compound & space group & method & result \\
\hline
Ba2Au & C2/m & r2SCAN+rVV10 & area-normalized exfoliation energy 43.2 meV/Å^2; exfoliation energy E_exf 247 meV/atom; single-layer electronic density of states at the Fermi energy 1.32 per eV per atom; monolayer work function 2.71 eV; monolayer total magnetic moment 0.53 μB per formula unit \\
MnGe2Se4 & R-3m & r2SCAN+rVV10 & area-normalized exfoliation energy 21.1 meV/Å^2; exfoliation energy E_exf 36 meV/atom; single-layer electronic density of states at the Fermi energy 0.24 per eV per atom; monolayer work function 5.18 eV; monolayer thickness between outermost atomic centers 9.70 Å \\
trigonal Li2PtBr6 & P-31m, #162 & r2SCAN+rVV10 & area-normalized exfoliation energy 11.1 meV/Å^2; exfoliation energy E_exf 45 meV/atom; exfoliation energy from a more stable stacking 13.2 meV/Å^2 \\
C & P63/mmc & r2SCAN+rVV10 & area-normalized exfoliation energy 22.4 meV/Å^2; exfoliation energy E_exf 58 meV/atom; monolayer work function 4.26 eV; monolayer thickness between outermost atomic centers 0 Å; monolayer strain on release from the crystal 0.0 % \\
trigonal AgScP2Se6 & P-31c, #163 & r2SCAN+rVV10 & area-normalized exfoliation energy 16.7 meV/Å^2; exfoliation energy E_exf 60 meV/atom; ionisation energy I of the free-standing layer 5.94 eV; monolayer electron affinity χ 4.03 eV \\
trigonal Nb2CSeS & P3m1, #156 & r2SCAN+rVV10 & area-normalized exfoliation energy 26.6 meV/Å^2; exfoliation energy E_exf 50 meV/atom; single-layer electronic density of states at the Fermi energy 0.23 per eV per atom; work function difference ΔΦ between the two faces of the monolayer 0.61 eV; monolayer thickness between outermost atomic centers 5.77 Å \\
CuGeO3 & C2/m & r2SCAN+rVV10 & area-normalized exfoliation energy 28.2 meV/Å^2; exfoliation energy E_exf 47 meV/atom; ionisation energy I of the free-standing layer 7.17 eV; monolayer electron affinity χ 5.58 eV \\
monoclinic CuCd3Cl8 & C2/m, #12 & r2SCAN+rVV10 & area-normalized exfoliation energy 12.5 meV/Å^2; exfoliation energy E_exf 51 meV/atom; ionisation energy I of the free-standing layer 7.35 eV; monolayer electron affinity χ 6.70 eV \\
monoclinic TaTe2 & C2/m, #12 & r2SCAN+rVV10 & area-normalized exfoliation energy 20.9 meV/Å^2; exfoliation energy E_exf 84 meV/atom; exfoliation energy from a more stable stacking 21.4 meV/Å^2 \\
rhombohedral BaLaRh & R-3m, #166 & r2SCAN+rVV10 & area-normalized exfoliation energy 43.5 meV/Å^2; exfoliation energy E_exf 228 meV/atom; exfoliation energy from a more stable stacking 47.5 meV/Å^2; single-layer electronic density of states at the Fermi energy 0.87 per eV per atom; work function difference ΔΦ between the two faces of the monolayer 0.24 eV \\
ScSb2S4Br & C2/m & r2SCAN+rVV10 & area-normalized exfoliation energy 25.9 meV/Å^2; exfoliation energy E_exf 110 meV/atom; exfoliation energy without layer relaxation 31.6 meV/Å^2 \\
triclinic Co(C4H6N8)(N3)2 & P-1, #2 & r2SCAN+rVV10 & area-normalized exfoliation energy 22.1 meV/Å^2; exfoliation energy E_exf 55 meV/atom; ionisation energy I of the free-standing layer 4.49 eV; monolayer electron affinity χ 3.28 eV \\
monoclinic MnHfTe4 & P2/m, #10 & r2SCAN+rVV10 & area-normalized exfoliation energy 20.2 meV/Å^2; exfoliation energy E_exf 90 meV/atom; single-layer electronic density of states at the Fermi energy 0.44 per eV per atom; monolayer work function 5.11 eV; monolayer total magnetic moment 3.25 μB per formula unit \\
monoclinic TiTeSe & C2/m, #12 & r2SCAN+rVV10 & area-normalized exfoliation energy 21.9 meV/Å^2; exfoliation energy E_exf 85 meV/atom; single-layer electronic density of states at the Fermi energy 0.30 per eV per atom; energy overlap between the valence and conduction bands of a single layer 0.45 eV; monolayer work function 5.13 eV \\
monoclinic NbS2I2 & C2/m, #12 & r2SCAN+rVV10 & area-normalized exfoliation energy 13.4 meV/Å^2; exfoliation energy E_exf 56 meV/atom; ionisation energy I of the free-standing layer 5.75 eV \\
triclinic NbTeS4 & P-1, #2 & r2SCAN+rVV10 & area-normalized exfoliation energy 19.8 meV/Å^2; exfoliation energy E_exf 86 meV/atom; ionisation energy I of the free-standing layer 5.29 eV \\
rhombohedral YI3 & R-3, #148 & r2SCAN+rVV10 & area-normalized exfoliation energy 11.3 meV/Å^2; exfoliation energy E_exf 69 meV/atom; ionisation energy I of the free-standing layer 6.84 eV \\
monoclinic Ba6AuAs2 & C2/m, #12 & r2SCAN+rVV10 & area-normalized exfoliation energy 33.8 meV/Å^2; exfoliation energy E_exf 220 meV/atom; single-layer electronic density of states at the Fermi energy 1.12 per eV per atom; monolayer work function 2.69 eV; monolayer thickness between outermost atomic centers 3.56 Å \\
orthorhombic NbSe3 & Cmcm, #63 & r2SCAN+rVV10 & area-normalized exfoliation energy 24.8 meV/Å^2; exfoliation energy E_exf 57 meV/atom; exfoliation energy from a more stable stacking 26.8 meV/Å^2; single-layer electronic density of states at the Fermi energy 0.32 per eV per atom; monolayer work function 4.79 eV \\
monoclinic C10H14CuIS2 & C2/m, #12 & r2SCAN+rVV10 & area-normalized exfoliation energy 9.3 meV/Å^2; exfoliation energy E_exf 15 meV/atom; exfoliation energy without layer relaxation 11.7 meV/Å^2 \\
rhombohedral ZnScTe & R-3m, #166 & r2SCAN+rVV10 & area-normalized exfoliation energy 16.4 meV/Å^2; exfoliation energy E_exf 44 meV/atom; exfoliation energy from a more stable stacking 17.7 meV/Å^2; single-layer electronic density of states at the Fermi energy 0.26 per eV per atom; energy overlap between the valence and conduction bands of a single layer 0.58 eV \\
tetragonal ordered FeSe0.5S0.5 & P4mm, #99 & r2SCAN+rVV10 & area-normalized exfoliation energy 20.4 meV/Å^2; exfoliation energy E_exf 76 meV/atom; work function difference ΔΦ between the two faces of the monolayer 0.23 eV; monolayer thickness between outermost atomic centers 2.71 Å; bulk layer spacing d 5.26 Å \\
LaI2F & P63/mmc & r2SCAN+rVV10 & area-normalized exfoliation energy 13.0 meV/Å^2; exfoliation energy E_exf 52 meV/atom; ionisation energy I of the free-standing layer 6.79 eV; monolayer electron affinity χ 3.70 eV \\
monoclinic C12H14O4Zn & Cc, #9 & r2SCAN+rVV10 & area-normalized exfoliation energy 13.4 meV/Å^2; exfoliation energy E_exf 11 meV/atom; ionisation energy I of the free-standing layer 6.33 eV; monolayer electron affinity χ 1.17 eV; monolayer thickness between outermost atomic centers 10.91 Å \\